DFT results

LiTlMgZnS4 (space group I-4) by the study of doping limits (r2SCAN+rVV10, against HSE06's band edges) → p-type Fermi level limit above Ev 1.12 eV, n-type Fermi-level limit below EC 0.89 eV, min(n-type doping limit below CBM, p-type doping limit above VBM) 0.89 eV
BaCuScSe3 (space group Cmcm) by the study of doping limits (r2SCAN, against HSE06's band edges) → p-type Fermi level limit above Ev -0.62 eV, n-type Fermi-level limit below EC 0.40 eV